- Cd2AlNbS6 (R3), +1.5% biaxial strain in the (11-20) plane: PBE average electron effective mass 0.34 m_0
- AlInN2 (P4/mmm), on the lattice of ScInN2: PBE average electron effective mass 0.08 m_0